First-principles data

HSE06 on r2SCAN geometries gives an O atom (bonded to 1 In, 1 Ga and 1 Zn; 2.92 Å from the defect) at an O vacancy holding one H (charge -1; as H on metal; the missing O was bonded to 2 In and 2 Ga; nearest metals Ga at 1.7 Å, Ga at 1.9 Å, In at 2.9 Å, In at 3.4 Å and In at 3.4 Å) in a-InGaZnO (In:Ga:Zn = 3:2:1) (remark: such values missed their lab check; a learned potential made the glass; it may ionize in a larger cell; metals trap two of the electrons, and in HSE06 such forms are almost never as stable as charge +1; includes a lasting rearrangement of the glass) a ¹⁷O quadrupole coupling constant (C_Q) of 4.00 MHz. RPBE//r2SCAN+rVV10 predicts that the etch step (*Br)2(*O)2(*OH)3YBr → the surface without it + YBr3(g) (YBr3 leaving; once the site has reacted with 3 HBr) on bare bixbyite Y2O3(111) (1.94 nm² cell) (remark: not checked against measurements) has an energy of reaction with the products at infinite separation of 3.17 eV. HSE predicts that N on O's site next to interstitial H in HfO2 in Pca21 (charge -1, spin 1/2, on the O site with 3 Hf at a mean 2.10 Å, about C1 symmetry, nucleus: Hf with 7 O at 2.06 to 2.26 Å, with the most spin) (remark: hardly checked against measurements for such a metal; this charge is never the stable one; the electron may be partly the host's own; the orbital term is left out, and may be large; the isotropic part lacks core polarization) has a ¹⁷⁷Hf HFC principal value A_ii (lowest in magnitude) of -11.2 MHz, a ¹⁷⁷Hf A-tensor eigenvalue of intermediate magnitude of 13.9 MHz and a principal component of A(¹⁷⁷Hf) with the largest absolute value of -16.7 MHz. PBEsol on HSE06 geometries gives lead on the gallium site (Pb_Ga) in β-Ga2O3 in C2/m (charge 0, spin 1/2, on the Ga site with 6 O at a mean 2.00 Å, about Cs symmetry, nucleus: Ga with 6 O at 1.92 to 2.08 Å, 6.13 Å from the atom with the most spin, mean of 2 alike) (remark: this charge is never the stable one) a ⁶⁹Ga quadrupole coupling constant of 8.34 MHz and a site spin magnetisation (Voronoi-cell integration) of 0.001 electrons. r²SCAN predicts that argon interstitial migration in Ti in P63/mmc (Ar adjacent to 6 Ti at the highest saddle of the three-dimensional diffusion path, with host Ti shifted out of lattice positions) has a minimum Ar-Ti distance of 2.37 angstrom, an Ar–vacancy distance (vacancy on the nearest ideal Ti site) of 1.14 angstrom and an Ar jump distance of 1.88 angstrom. r2SCAN with HSE06 band edges gives arsenic on the oxygen site (As_O) in ordered inverse spinel SnZn2O4 in P4122 (at the 8d position surrounded by 3 Zn and 1 Sn atoms at 2.04 Å on average) (remark: a lower state may be missing; this method missed its lab check on levels) an E_ZPL (hole capture, initial charge -1) of 2.98 eV, a Franck-Condon shift d_FC for capture of a hole by a center of charge -1 of 0.65 eV, a mean phonon energy of the q → q + 1 hole-capture transition with q = -1 of 52 meV, a HR factor S, lower limit (h⁺ capture, charge state -1) of 12.4, a classical hole capture barrier from the configuration coordinate diagram (initial charge -1) of 2.09 eV and a free-to-bound emission linewidth at 300 K (hole capture in charge state -1) of 0.50 eV. r2SCAN+rVV10 gives one Si atom on free-standing monolayer 1H-WS2 with two S vacancies, one in each face and as close as they can be (where it lands) (remark: bonds of the sheet break open) a guest–midplane distance of 1.36 angstrom, a net atomic charge of Si from Bader analysis of 0.36 e, a site-projected magnetic moment of Si inside its PAW sphere of 0.00 μ_B, a distance from the guest Si to the nearest W atom in the sheet of 2.34 angstrom, a max. atomic displacement (sheet) of 0.32 angstrom and a total m_spin of 0.00 μ_B. DD-PBE0 on HSE06 geometries predicts that Se on Si's site next to Sn on Si's site in diamond cubic Si in Fd-3m (charge +1, spin 1/2, about C3v symmetry, nucleus: Si with 4 Si at 2.36 Å, 5.81 Å from the atom with the most spin, mean of 6 alike) (remark: probably depends on the cell's size) has a site spin magnetisation (Voronoi-cell integration) of 0.007 electrons.